PbGe3 in R3m was studied in PET-OMAD-S (machine-learned potential), where its lowest optical phonon at the zone centre (negative if imaginary) equals 21.94 cm⁻¹. Cd5MgSTe5 in Pmm2 was studied in PET-OMat-S (machine-learned potential), where its lowest optical phonon at the zone centre (negative if imaginary) equals 25.93 cm⁻¹. Within PET-OMat-S (machine-learned potential), VAl4 in I4/m is found to have a lowest optical phonon at the zone centre (negative if imaginary) of 200.2 cm⁻¹. Within PET-OMat-S (machine-learned potential), Au3CuIn2 in P3m1 is found to have a lowest optical phonon at the zone centre (negative if imaginary) of 32.95 cm⁻¹. Within HSE06 hybrid DFT, Nb3MoN2 in P3m1 is found to have a lowest optical phonon at the zone centre (negative if imaginary) of 60.49 cm⁻¹. Within EAM (force field), Fe3CoPd4 in P4/mmm is found to have a lowest optical phonon at the zone centre (negative if imaginary) of 63.15 cm⁻¹. C9H8BrNTe in P-1 was studied in rVV10, where its lowest optical phonon at the zone centre (negative if imaginary) equals 26.05 cm⁻¹. Within MACE-MPA-0 (machine-learned potential), VCd3 in Pm-3m is found to have a lowest optical phonon at the zone centre (negative if imaginary) of 82.52 cm⁻¹. Within MACE-MPA-0 (machine-learned potential), ZrNb2CrC4 in R3m is found to have a lowest optical phonon at the zone centre (negative if imaginary) of 94.71 cm⁻¹. Sc2Bi2Sb2Te9 in Cm was studied in PET-MAD-S 1.6+D3(BJ) (machine-learned potential), where its lowest optical phonon at the zone centre (negative if imaginary) equals 37.30 cm⁻¹. Within PET-MAD-S 1.6 (machine-learned potential), Pb2Hg2ZnSe5 in I-4m2 is found to have a lowest optical phonon at the zone centre (negative if imaginary) of -33.80 cm⁻¹. Within SevenNet-l3i5 (machine-learned potential), Pt5Cu in P-62m is found to have a lowest optical phonon at the zone centre (negative if imaginary) of 52.18 cm⁻¹. Within MACE-MPA-0 (machine-learned potential), Fe4CoAl2 in R-3m is found to have a lowest optical phonon at the zone centre (negative if imaginary) of 149.3 cm⁻¹. Mg2ScMoO6 in C2/m was studied in MACE-MPA-0 (machine-learned potential), where its lowest optical phonon at the zone centre (negative if imaginary) equals -75.69 cm⁻¹. WMoRuCo in Pmm2 was studied in SevenNet-l3i5 (machine-learned potential), where its lowest optical phonon at the zone centre (negative if imaginary) equals -29.69 cm⁻¹. LaLuAl2O6 in Imm2 was studied in MACE-MPA-0 (machine-learned potential), where its lowest optical phonon at the zone centre (negative if imaginary) equals -53.25 cm⁻¹. CaRh3Ge2 in P6/mmm was studied in DFT (PBEsol), where its lowest optical phonon at the zone centre (negative if imaginary) equals 67.72 cm⁻¹. Pd5Ni in P-62m was studied in EAM (force field), where its lowest optical phonon at the zone centre (negative if imaginary) equals 87.56 cm⁻¹. KHfTe2 in R3m was studied in HSE06 hybrid DFT, where its lowest optical phonon at the zone centre (negative if imaginary) equals 88.76 cm⁻¹. Within EAM (force field), Ni3Au4 in I4/mmm is found to have a lowest optical phonon at the zone centre (negative if imaginary) of 49.60 cm⁻¹. Within HSE06 hybrid DFT, Ti2TaNbCu2Al10 in I4/mmm is found to have a lowest optical phonon at the zone centre (negative if imaginary) of 61.04 cm⁻¹. TaV2Nb2Si10 in I4/mmm was studied in MACE-MPA-0 (machine-learned potential), where its lowest optical phonon at the zone centre (negative if imaginary) equals 67.09 cm⁻¹. Within DFT (PBEsol), Ag6CdGa in P4/mmm is found to have a lowest optical phonon at the zone centre (negative if imaginary) of 76.78 cm⁻¹. BaLaAlS4 in P2_1/m was studied in PET-MAD-S 1.6 (machine-learned potential), where its lowest optical phonon at the zone centre (negative if imaginary) equals -37.70 cm⁻¹.